First-principles data

PBE0-D3(BJ) gives the gas-phase reaction CF2C(OH)CHC(CF3)OH → CF2CCHC(CF3)O + H2O (remark: not checked against measurements) a molar reaction enthalpy at 298 K of 133.9 kJ mol⁻¹ and a ΔS at 298 K and 1 bar of 166 J/(mol K). r2SCAN-D4//PBE0-D3(BJ) gives the gas-phase reaction CH2CCHNH2 → CH2CCH + NH2 (remark: not checked against measurements) a molar reaction enthalpy at 298 K of 301.1 kJ mol⁻¹.